Simulation summary

Task: estimate the r2SCAN result for monoclinic La2NiZn [P2_1/m].
Answer: compression modulus 37 GPa

Task: estimate the r²SCAN+rVV10 result for orthorhombic BaIn2Te4 [Cccm].
Answer: compression modulus 24 GPa

Q: What does r²SCAN+rVV10 give for tetragonal Sc4TiN5 [I4/mmm]?
A: The compression modulus is 230 GPa.

Task: estimate the r2SCAN result for rhombohedral Ce2Co3Ru [R-3m].
Answer: compression modulus 122 GPa